Calculated properties

PBE run on Al2NP in P3m1, neutral P-on-N antisite, 72-atom cell finished: mean radial displacement of the defect's first coordination shell (positive outward) = 0.314 Å, maximum displacement of a host atom from its unrelaxed position = 0.320 Å
r2SCAN run on ordered Si0.375Ge0.625 in #215 finished: average volume per atom = 22 Å³/atom
PW91 run on PtAu in P4/mmm finished: bulk modulus B_0 = 188 GPa
PBEsol run on β-tin nitride in #176, (0001) facet, 8.6 Å thick finished: mean nearest-neighbour (NN) spacing = 2.011 Å, height difference between the highest and lowest nuclei in the film = 7.636 Å, shortest interatomic contact = 1.955 Å
EAM (force field) run on Fe2Ni3 in #12 finished: bulk modulus B_0 = 176 GPa
HSE06 run on lead sulfide (PbS), film with its surfaces parallel to the (001) planes, ≈15 Å thick, Pb → Sn substitution at the outermost Pb sites finished: calculated band gap E_g = 0.9 eV
r2SCAN run on ZnSiCS in #160, P on the C site (PC), 1/7 substitution finished: DOS within ~0.4 eV of E_F = 0.175 states/eV per atom
HSE06 run on Sn2GeSiO8 in #3, Al on the Ge site (AlGe), 1/4 substitution finished: calculated largest E_g near the Fermi energy = 3.497 eV, calculated E_LUMO − E_HOMO = 0.280 eV, net spin magnetic moment per cell = 1 μ_B, maximum site-projected spin moment = 0.218 μ_B